DFT results

PtSTe on SnS | r²SCAN+rVV10 with HSE06 band edges | electron barrier from the lower sheet into the upper -0.733 eV
Se in place of Ge or Si at the interface of Si0.75Ge0.25 on Si(001), 0.84×10¹⁴ per cm² | r²SCAN (remark: the alloy is an ordered stand-in) | segregation energy (from the interior of Si) -0.07 eV | segregation energy (from the interior of Si0.75Ge0.25) 0.02 eV
nickel antimonide (0001) [P6_3/mmc]/indium disilicate (110) [C2/m] interface | r²SCAN+rVV10 with HSE06 band edges (remark: this method failed a lab check: a barrier's change between two metals on one substrate) | electron barrier 0.91 eV | hole barrier 3.87 eV
copper dialuminide (211) [I4/mcm]/CuPN2(110) [I-42d] interface | r²SCAN+rVV10 with HSE06 band edges (remark: this method failed a lab check: a barrier's change between two metals on one substrate) | electron barrier 2.03 eV | hole barrier 1.26 eV
XeIF7(112) [I4/m]/cadmium sulfide (110) [F-43m] heterointerface | r²SCAN+rVV10 with HSE06 band edges | valence offset (film less substrate) -2.92 eV | conduction offset (film less substrate) -0.34 eV
sodium selenide (111) [Fm-3m] on top of Si2CN4(100) [Aea2] | r²SCAN+rVV10 | work of separation 0.74 J/m² | shortest distance across 2.21 Å | interface dipole -2.45 eV
ditellurium pentoxide (10-1) [P2_1]/BaMg2Bi2(0001) [P-3m1] heterointerface | r²SCAN+rVV10 with HSE06 band edges | valence offset (film less substrate) -2.47 eV | conduction offset (film less substrate) 0.30 eV
Pmmn Ag3Sn(100) on P21/c Sr2B2O5(100) | r²SCAN+rVV10 with HSE06 band edges (remark: this method failed a lab check: a barrier's change between two metals on one substrate) | electron barrier 2.78 eV | hole barrier 3.39 eV
R-3c LaAlO3(01-12) on Fm-3m Cu(100) | r²SCAN+rVV10 (remark: an idealized interface; this method failed its lab check) | inverse interface capacitance with frozen ions 2.7 m²/F | added equivalent oxide thickness with frozen ions 0.9 Å
cesium chloride (110) [Pm-3m] on top of zinc rhodium oxide (110) [Fd-3m] | r²SCAN+rVV10 | work of separation 1.17 J/m² | shortest distance across 2.37 Å | interface dipole -1.99 eV
F-43m GaAs(110) on I-42d ZnSnAs2(110) | r²SCAN+rVV10 (remark: not checked against measurements) | valence offset (film less substrate) -0.12 eV | conduction offset (film less substrate) 0.53 eV
Y4C5(010) [Pbam] on top of vanadium aluminum carbide (0001) [P6_3/mmc] | r²SCAN+rVV10 | work of separation 4.29 J/m² | shortest distance across 1.95 Å | contact potential -2.02 eV